According to r2SCAN, a H interstitial in B6 Nb2 Ti1 (#166) has a binding energy of an extra hydrogen atom to the host lattice of -0.37 eV, a V(host + one H atom) − V(host) of 1.1 Å^3 and a difference in total cell magnetic moment (with minus without one interstitial H atom) of 0.00 μB.

According to r2SCAN, a H interstitial in Al1 Ga1 Ni8 (#38) has a binding energy of an extra hydrogen atom to the host lattice of 0.23 eV, a V(host + one H atom) − V(host) of 1.9 Å^3, a difference in total cell magnetic moment (with minus without one interstitial H atom) of -0.72 μB and a decrease in total magnetic moment on adding one H atom of 0.72 μB.